Simulation summary

formula & symmetry & case & functional & remark & result \\
\hline
WMo2Pt & P4/mmm & - & DFT (LDA) & - & volume 14.9 Å³/atom \\
NiP2O6 & C2/m & cell parameters taken from NiV2O6 & hybrid DFT (HSE06) & - & net moment 0.22 μB/atom \\
LiTlRuH6 & P312 & - & DFT (PBEsol) & - & hole mass (harmonic mean over directions) 0.470 m_e; shear modulus (Hill average) 9.52 GPa; Young's modulus (Hill average) 26.45 GPa; elastic constant C11 108.1 GPa; elastic constant C12 60.05 GPa \\
Cu3TaSe2Te2 & Cmm2 & - & DFT (PBEsol) & - & energy of formation -0.35 eV/atom \\
Hg3MoN4 & Pmn21 & - & DFT (r2SCAN) & - & volume 15.9 Å³/atom \\
KLuPo2 & P63/mmc & - & vdW-DF-C09 & - & energy of formation -1.11 eV/atom \\
MgZnSi2Sb2P2 & C2 & - & hybrid DFT (HSE06) & - & mean electron mass 0.22 m_e \\
Na3TlI4 & Cmmm & - & r2SCAN+D3(BJ) & - & mean electronic relative permittivity 3.731; long-wavelength refractive index (mean over directions) 1.932 \\
HfRu2Sb & P4/mmm & - & WC & doubtful: it includes the strain energy of another functional's geometry & energy of formation -0.44 eV/atom \\
ZrW2AlC2 & P63/mmc & - & DFT (r2SCAN) & - & density of states within about 0.4 eV of the Fermi level 0.433 states/eV per atom \\
Cs3RbN6Br2 & P4 & - & DFT (LDA) & doubtful & hole mass (harmonic mean over directions) 2.413 m_e \\
Cu3Ag & I4/mmm & cell parameters taken from Pd3Ag & DFT (PBEsol) & - & resistivity times mean free path, ρλ (along c) 7.789 10⁻¹⁶ Ω m² \\